DFT results

r2SCAN run on SnGe4S3Te2 (R3m), +2.4% biaxial strain in the (0001) plane, other dimensions held finished: hole effective mass mh* harmonically averaged over directions = 0.454 mₑ, E_strained − E_unstrained = 9.609 meV/atom, average of the two in-plane principal stresses (tension taken as positive) = 2.595 GPa
PBEsol run on YGaH6 (Fm-3m) (remark: doubtful) finished: hole effective mass mh* harmonically averaged over directions = 0.478 mₑ
r2SCAN run on ordered Mg0.75Hg0.25S0.25Se0.75 (Pm) finished: hole effective mass mh* harmonically averaged over directions = 0.484 mₑ, median optical transition energy = 6.241 eV
PBEsol run on Hf3Pb2CaO9 (Cmmm) (remark: doubtful) finished: hole effective mass mh* harmonically averaged over directions = 1.646 mₑ
r2SCAN run on CdNiLa2O6 (R-3) finished: hole effective mass mh* harmonically averaged over directions = 1.796 mₑ
PBEsol run on Li5PS4Cl2 (Amm2) finished: hole effective mass mh* harmonically averaged over directions = 1.363 mₑ
PBEsol run on ZnCdGeSe4 (I-4), -1.5% (001) biaxial strain (remark: doubtful) finished: hole effective mass mh* harmonically averaged over directions = 0.237 mₑ
PBEsol+SOC run on MnLi2SiSe4 (I-42m), +2.25% (001) biaxial strain (remark: doubtful) finished: hole effective mass mh* harmonically averaged over directions = 0.645 mₑ